Crystal; Symmetry; Case; Theory; Remark; Result
Ta₂Mo₃; No. 139; -; PET-OMat-S (machine-learned potential); -; bulk elastic modulus 231 GPa
Nb₂TaSiGe₅; No. 5; -; r2SCAN; -; heat of formation -0.31 eV atom⁻¹
nickel pyrovanadate; No. 15; -; r2SCAN; not the ground state; "volumetric mass density 3.835 g/cm3; average nearest-neighbour interatomic distance 1.740 Å; length of lattice vector a 7.522 Å; lattice constant b 8.085 Å; c-axis length 10.13 Å; cell angle beta (conventional cell) 111.4 deg"
AlB6Sb7; R3; -; r2SCAN; -; me* 0.31 m_0
HfPtVS6; P-31m; -; rev-vdW-DF2; -; net magnetization 0.11 μB/atom
NbMoMgC; No. 164; on the lattice of NbMoInC; r2SCAN; -; "average nearest-neighbour interatomic distance 2.349 Å; mean Mg-site bond distance (CN = 12) 3.079 Å"
SnGeAs₂; No. 122; -; PET-OMat-S (machine-learned potential); doubtful: it relaxed to a cell whose proportions differ from the given one's by over 8%; heat of formation 0.13 eV atom⁻¹
GeC; P63/mmc; -; r2SCAN+rVV10; without LO-TO splitting; top zone-centre optical mode 867 cm^-1
Zr2SnS2Se4; P3m1; -; r2SCAN+rVV10; -; heat of formation -1.26 eV atom⁻¹
NaSn₂Te₃; No. 71; -; PBEsol; -; near-Fermi-level density of states (DOS, window half-width ≈ 0.2 eV) 0.426 states/eV per atom
Lu₄P₃Bi; No. 221; -; MACE-MPA-0 (machine-learned potential); -; cell volume per atom 23.1 Å^3/atom
PbHfN₂; No. 129; -; r2SCAN; -; directionally averaged hole effective mass (harmonic mean) 0.281 m_0